DFT results

YRuPdSi2 [I-4m2], Pb substituting for Si, substituted fraction x = 1/10; PBEsol; density of states within about 0.4 eV of the Fermi energy 0.468 states/eV per atom
Y2IrPt3Al4 [P-4m2], In substituting for Al (site 1 of 3), substituted fraction x = 1/16; HSE12; density of states within about 0.4 eV of the Fermi energy 0.409 states/eV per atom
Ca2MnPd7P3 [I-4m2], neutral missing Pd atom (site 1 of 4), supercell of 26 atoms; r2SCAN; density of states within about 0.4 eV of the Fermi energy 0.408 states/eV per atom; spin polarisation of the electronic states near the Fermi level 2.85 %; total spin moment per cell 9.301 μB; largest local magnetic moment (spin contribution) 4.242 μB
Ti6WIr5 [Cmmm], neutral missing Ir atom (site 1 of 3), supercell of 36 atoms; r²SCAN+SOC; density of states within about 0.4 eV of the Fermi energy 0.650 states/eV per atom
Ba2AgZn4Al3 [P-4m2]; LDA; density of states within about 0.4 eV of the Fermi energy 0.538 states/eV per atom
Mn2Ni5Ge [Pbam], Co substituting for Ni (site 3 of 3), substituted fraction x = 1/20; r²SCAN+rVV10; density of states within about 0.4 eV of the Fermi energy 0.426 states/eV per atom; spin polarisation of the electronic states near the Fermi level -12.05 %; total spin moment per cell 41.88 μB; largest local magnetic moment (spin contribution) 3.715 μB
HfTaPd6 [P6_3/mmc]; PBEsol; density of states within about 0.4 eV of the Fermi energy 0.339 states/eV per atom
Zr3TiSb2As2 [P3m1], neutral Sb on the Ti site, supercell of 32 atoms; HSE06; density of states within about 0.4 eV of the Fermi energy 0.314 states/eV per atom
Au4InSb [P2/c], Cd substituting for Au (site 1 of 2), substituted fraction x = 1/16; HSE06; density of states within about 0.4 eV of the Fermi energy 0.294 states/eV per atom
ordered Si0.5Ge0.3125Sn0.1875 [Cm], P substituting for Si (site 7 of 8), substituted fraction x = 1/16; HSE06; density of states within about 0.4 eV of the Fermi energy 0.168 states/eV per atom
ordered Sn0.3125Ge0.375Si0.3125 [P3m1], neutral missing Ge atom (site 1 of 6), supercell of 64 atoms; HSE06; density of states within about 0.4 eV of the Fermi energy 0.111 states/eV per atom
Mg8LaZn4 [I4/mmm]; LDA (remark: doubtful); density of states within about 0.4 eV of the Fermi energy 0.326 states/eV per atom
Hf3TaAl2C2 [P3m1], neutral C self-interstitial, supercell of 32 atoms; SCAN; density of states within about 0.4 eV of the Fermi energy 0.318 states/eV per atom
Ag4CuIn [P3m1], neutral missing Ag atom (site 4 of 4), supercell of 24 atoms; r²SCAN+SOC; density of states within about 0.4 eV of the Fermi energy 0.279 states/eV per atom
La2RuIr3 [P6_3/mmc]; PBEsol; density of states within about 0.4 eV of the Fermi energy 0.790 states/eV per atom
Nb3MoS7Se [R3m], neutral S vacancy (site 7 of 7), 36-atom cell; HISS; density of states within about 0.4 eV of the Fermi energy 0.388 states/eV per atom
MnB3 [C2/m]; HSEsol; density of states within about 0.4 eV of the Fermi energy 0.121 states/eV per atom; spin polarisation of the electronic states near the Fermi level 3.71 %; largest local magnetic moment (spin contribution) 1.941 μB
MoIr5Al4 [P4/mmm]; HSE06 (remark: doubtful); density of states within about 0.4 eV of the Fermi energy 0.176 states/eV per atom
L12 MnNi3 [Pm-3m], Li substituting for Ni, substituted fraction x = 1/24; TM; density of states within about 0.4 eV of the Fermi energy 0.909 states/eV per atom; spin polarisation of the electronic states near the Fermi level 0.23 %; total spin moment per cell 40.26 μB; largest local magnetic moment (spin contribution) 3.394 μB
Pt9ZnSn2 [P4/mmm]; r2SCAN; density of states within about 0.4 eV of the Fermi energy 0.528 states/eV per atom
HfTi2Te2Se4 [C2/c]; HSE06+D3(BJ); density of states within about 0.4 eV of the Fermi energy 0.155 states/eV per atom
Sn5Ge5Si2 [Pm], Bi substituting for Ge (next to 1 Ge and 3 Sn), 1 in 10; MS-B86bl; density of states within about 0.4 eV of the Fermi energy 0.164 states/eV per atom
MgNi2Sb [Fm-3m]; LAK; density of states within about 0.4 eV of the Fermi energy 0.428 states/eV per atom
Rb2NaNiF6 [Fm-3m]; vdW-DF; density of states within about 0.4 eV of the Fermi energy 0.282 states/eV per atom; spin polarisation of the electronic states near the Fermi level 91.82 %; largest local magnetic moment (spin contribution) 0.817 μB
SrAuP [P-6m2]; OFR2; density of states within about 0.4 eV of the Fermi energy 0.233 states/eV per atom
Nb2Mo2S5Se3 [P1], Sb substituting for Se (site 1 of 3), 1 in 6; LDA; density of states within about 0.4 eV of the Fermi energy 0.569 states/eV per atom
Ti6AlAs2 [P-62m], Cd substituting for Al, dopant: Cd, 16.7%; PBEsol; density of states within about 0.4 eV of the Fermi energy 0.668 states/eV per atom
Sn6Ge9Si [Cm], neutral Ge vacancy (site 9 of 9), 32-atom cell; PBEsol (remark: doubtful: it relaxed to a cell whose proportions differ from the given one's by over 8%); density of states within about 0.4 eV of the Fermi energy 0.249 states/eV per atom
ScTiCu4GaAl [P4/mmm]; HSE06; density of states within about 0.4 eV of the Fermi energy 0.232 states/eV per atom
Ta3Nb2CrC6 [P3m1]; r2SCAN; density of states within about 0.4 eV of the Fermi energy 0.308 states/eV per atom; spin polarisation of the electronic states near the Fermi level -2.48 %; largest local magnetic moment (spin contribution) 2.285 μB
ScHfTi6 [Amm2]; TM; density of states within about 0.4 eV of the Fermi energy 1.120 states/eV per atom
1T-NbS2 [P-3m1], As substituting for S, 1 in 18; r²SCAN+D3(BJ)-ATM; density of states within about 0.4 eV of the Fermi energy 0.517 states/eV per atom